First-principles data

## Ir₃WO₈ [#71]
vdW-DF-C09 results
remark: doubtful: it includes the strain energy of another functional's geometry
energy of mixing from IrO2 and WO2 in the P42/mnm structure: -8.017 meV/atom